Calculated properties

LDA run on Nb3CrMn2Ge3 (space group Amm2) finished: net magnetization = 0.00 μB/atom
r2SCAN+rVV10 run on CuMoTe2S6 (space group P2) finished: net magnetization = 0.00 μB/atom
r2SCAN run on CsRb2Au3Bi2 (space group R-3m) finished: net magnetization = 0.00 μB/atom
r2SCAN run on NiAs-type CuSn (space group P6_3/mmc) finished: net magnetization = 0.00 μB/atom
r2SCAN run on HfNbCu2 (space group P-1) finished: net magnetization = 0.00 μB/atom
r2SCAN+rVV10 run on Pd5As3 (space group Pmm2) finished: net magnetization = 0.00 μB/atom
r2SCAN run on Y5B2 (space group Cmmm) (remark: the magnetic order is undecided) finished: net magnetization = 0.40 μB/atom
r2SCAN run on CoNbTe2 (space group P2_1/c) finished: net magnetization = 0.00 μB/atom
r2SCAN run on LiAl2SiB6O13(OH)3 (space group Cm) finished: net magnetization = 0.00 μB/atom
r2SCAN run on Cs5KAsI3 (space group P2_1/c) finished: net magnetization = 0.00 μB/atom
r2SCAN run on SrW2O7 (space group P4/mmm) finished: net magnetization = 0.00 μB/atom
r2SCAN run on LiBeP (space group P63mc) finished: net magnetization = 0.00 μB/atom
r2SCAN+U+rVV10 run on TiAsO3 (space group C2) finished: net magnetization = 0.00 μB/atom
r2SCAN+U run on BaV6O16 (space group Cm) finished: net magnetization = 0.00 μB/atom
r2SCAN run on NbGa3B2 (space group Amm2) finished: net magnetization = 0.00 μB/atom
r2SCAN run on LaCu3O6 (space group R-3m) finished: net magnetization = 0.00 μB/atom
r2SCAN run on Nb6Ga4H (space group Pm) finished: net magnetization = 0.00 μB/atom
r2SCAN run on AuMoN (space group P3m1) finished: net magnetization = 0.00 μB/atom
r2SCAN run on Mn3Sb2 (space group P4_2/mcm) finished: net magnetization = 0.00 μB/atom
r2SCAN run on BaSr5As3 (space group P-1) (remark: the magnetic order is undecided) finished: net magnetization = 0.15 μB/atom
r2SCAN+rVV10 run on Mg3TiSe5 (space group C2/c) finished: net magnetization = 0.00 μB/atom
r2SCAN run on Ba2NiAs2 (space group Cmcm) finished: net magnetization = 0.00 μB/atom
r2SCAN run on ZrTiAs2 (space group P6_3mc) finished: net magnetization = 0.00 μB/atom
r2SCAN+U run on LiYVO4 (space group Pnma) finished: net magnetization = 0.00 μB/atom